polar o-ZrO₂ with 12.5% of the cations replaced by Gd and 3.12% of the O sites left vacant as compensation, epitaxial constraint: polar phase (001), biaxial strain 0%, orientation of lowest energy for this phase, 1 SQS, Zr₂₈Gd₄O₆₂; HSE06 on r2SCAN+rVV10 geometries (remark: not checked against measurements; 4f levels left out); calculated band-gap energy (counting any defect levels) 5.01 eV
polar orthorhombic (Pca21) Hf0.5Zr0.5O2 with Y on 12.5% of the cation sites and compensating vacancies on 3.12% of the O sites, (001) film at 0% biaxial strain, one quasi-random Hf14Zr14Y4O62 cell; HSE06 on r2SCAN+rVV10 geometries (remark: not checked against measurements); calculated band-gap energy (counting any defect levels) 5.33 eV
held-flat layered hexagonal AlN with P on the anion site at 8.33% occupancy, Al₄₈P₄N₄₄ cell at its equilibrium lattice parameters; HSE06 on r2SCAN+rVV10 geometries (remark: this method missed its lab check); calculated band-gap energy (counting any defect levels) 3.86 eV
tetragonal (P42/nmc) Hf0.5Zr0.5O2 with Al on 6.25% of the cation sites and H on 3.12% of the anion sites, stress-free, one quasi-random Hf15Zr15Al2O62H2 cell; DFT (LDA) (remark: not checked against measurements; the tetragonal cell is distorted, and is tetragonal only on average); calculated band-gap energy (counting any defect levels) 3.97 eV
zinc blende AlN with B on 16.7% of the cation sites and Lu on 16.7% of the cation sites, stress-free, one quasi-random Al32B8Lu8N48 cell; HSE06 on r2SCAN+rVV10 geometries (remark: this method missed its lab check); calculated band-gap energy (counting any defect levels) 3.02 eV
B-Gd co-doped h-BN-like AlN (8.33% B, 8.33% Gd of cation sites), constrained to be planar, 0 GPa, Al₄₀B₄Gd₄N₄₈ quasirandom supercell, single configuration; DFT-PBEsol (remark: the same calculation in HSE06 missed its lab check; 4f levels left out); calculated band-gap energy (counting any defect levels) 2.48 eV
Ga:ZrO₂ in the antipolar Pbca phase, 6.25 cation% Ga, with compensating V_O on 1.56% of O sites, epitaxial constraint: polar phase (001), biaxial strain -2%, orientation of lowest energy for this phase, 1 SQS, Zr₃₀Ga₂O₆₃; HSE06 on r2SCAN+rVV10 geometries (remark: not checked against measurements); calculated band-gap energy (counting any defect levels) 5.18 eV
antipolar orthorhombic (Pbca) HfO2 with Y on 12.5% of the cation sites and compensating vacancies on 3.12% of the O sites, with the dopants filling adjacent cation planes in turn, normal to the polar phase's b axis, stress-free, Hf28Y4O62 cell; HSE06 on r2SCAN+rVV10 geometries (remark: not checked against measurements); calculated band-gap energy (counting any defect levels) 5.57 eV
polar orthorhombic (Pca21) Hf0.5Zr0.5O2 with uncompensated vacancies on 1.56% of the O sites, clamped to the polar phase's (111) plane at 0% biaxial strain, in its own lowest orientation, one quasi-random Hf16Zr16O63 cell; HSE06 on r2SCAN+rVV10 geometries (remark: not checked against measurements); calculated band-gap energy (counting any defect levels) 2.42 eV
Al-doped polar orthorhombic ZrO₂ (Pca2₁) with Al on 12.5% of cation sites, compensating vacancies on 3.12% of O sites, and the dopants filling adjacent cation planes normal to b in turn, zero stress, Zr₂₈Al₄O₆₂ supercell, homogeneous switching via Pbcm with O atoms crossing the cation planes; HSE06 on r2SCAN+rVV10 geometries (remark: the polar phase is strongly distorted; includes an atom's hop to another site); calculated band-gap energy (at the transition state) 5.07 eV
layered hexagonal (held flat) AlN with O on 6.25% of the anion sites and compensating vacancies on 2.08% of the cation sites, clamped to the wurtzite phase's (0001) plane at +3% biaxial strain, Al47N45O3 cell; DFT (LDA) (remark: the same calculation in HSE06 missed its lab check); calculated band-gap energy (counting any defect levels) 3.73 eV
antipolar orthorhombic (Pbca) Hf0.5Zr0.5O2, clamped to the polar phase's (011) plane at -2% biaxial strain, in its own lowest orientation, one quasi-random Hf16Zr16O64 cell; HSE06 on r2SCAN+rVV10 geometries (remark: not checked against measurements); calculated band-gap energy 5.71 eV
polar orthorhombic (Pca21) HfO2 with N on 3.12% of the anion sites and H on 3.12% of the anion sites, stress-free, Hf32O60N2H2 cell, lowest unconstrained path found for polarization reversal in 32 formula units; HSE06 on r2SCAN+rVV10 geometries; calculated band-gap energy (at the transition state) 5.32 eV
Ca-Hf co-doped h-BN-like GaN (16.7% Ca, 16.7% Hf of cation sites), constrained to be planar, epitaxially strained to the (0001) plane of the wurtzite phase at -2% biaxial strain, single Ga₃₂Ca₈Hf₈N₄₈ SQS; DFT-PBEsol (remark: the same calculation in HSE06 missed its lab check); calculated band-gap energy (counting any defect levels) 1.42 eV
boron and yttrium co-doped AlN, rocksalt phase, at 4.17% and 4.17% of the cation sites, respectively, 0 GPa, Al₄₄B₂Y₂N₄₈ quasirandom supercell, single configuration; DFT-PBEsol (remark: the same calculation in HSE06 missed its lab check); calculated band-gap energy (counting any defect levels) 3.20 eV
a parallel bilayer of H-WTe2 on GaS in AbbA CaC stacking, sites lettered from the bottom, anions in capitals, strained to a common lattice; optB86b-vdW (remark: not checked against measurements); calculated band-gap energy 1.03 eV